Simulation summary

At the rev-vdW-DF2//r2SCAN+rVV10 level, a neutral Te atom on Si's site in clean Si(001)-2×1, with its top layer of Sb (2.36 nm² cell) (remark: r2SCAN+rVV10 missed its lab check) shows a segregation energy from the ninth atomic layer to the second atomic layer (negative if favourable) of -0.79 eV, a segregation energy from the ninth atomic layer to the third atomic layer (between the dimer rows) (negative if favourable) of -0.08 eV, a segregation energy from the ninth atomic layer to the fourth atomic layer (under a dimer row) (negative if favourable) of 0.23 eV and a segregation energy from the ninth atomic layer to the sixth atomic layer (negative if favourable) of -0.05 eV. According to rev-vdW-DF2//r2SCAN+rVV10, a neutral S atom on Si's site in clean Sb-terminated Si(001)-(2×1) (2.36 nm² surface cell) (remark: r2SCAN+rVV10 missed its lab check; its electronic state is in doubt; may include the trapping of the dopant's carrier; the dopant has lost some of that site's bonds) has a segregation energy from the ninth atomic layer to the second atomic layer (negative if favourable) of -0.70 eV. At the r2SCAN+rVV10 level, a neutral Ga atom on Si's site in clean Si(001)-(2×1) under +3.0% biaxial strain (2.51 nm² surface cell) (remark: this method missed its lab check; a bare dimer is flat rather than buckled in some state; a structure isn't fully relaxed; its electronic state is in doubt; on this stretched face a flat dimer may be lower; the reference has a trapped carrier, so it depends on that one's depth) shows a segregation energy from the ninth atomic layer to the second atomic layer (negative if favourable) of -0.70 eV. According to HSE06-D3(BJ)//r2SCAN+rVV10, a neutral In atom on Si's site in clean Si(001)-2×1, strained by +1.5% in its plane (2.44 nm² cell) (remark: r2SCAN+rVV10 missed its lab check; a bare dimer is flat rather than buckled in some state; includes a rearrangement of the surface; its electronic state is in doubt; may include the trapping of the dopant's carrier; on this stretched face a flat dimer may be lower) has a segregation energy from the ninth atomic layer to the second atomic layer (negative if favourable) of -1.01 eV, a segregation energy from the ninth atomic layer to the third atomic layer (under a dimer row) (negative if favourable) of -0.93 eV and a segregation energy from the ninth atomic layer to the fourth atomic layer (under a dimer row) (negative if favourable) of -0.71 eV. At the ωB97M-V//r2SCAN+rVV10 level, a neutral Pb atom on Si's site in clean Si(001)-2×1, with its top layer of As (2.36 nm² cell) (remark: r2SCAN+rVV10 missed its lab check) shows a segregation energy from the ninth atomic layer to the second atomic layer (negative if favourable) of -0.51 eV, a segregation energy from the ninth atomic layer to the third atomic layer (between the dimer rows) (negative if favourable) of -0.49 eV, a segregation energy from the ninth atomic layer to the fourth atomic layer (between the dimer rows) (negative if favourable) of -0.35 eV, a segregation energy from the ninth atomic layer to the fourth atomic layer (under a dimer row) (negative if favourable) of 0.27 eV and a segregation energy from the ninth atomic layer to the sixth atomic layer (negative if favourable) of -0.02 eV.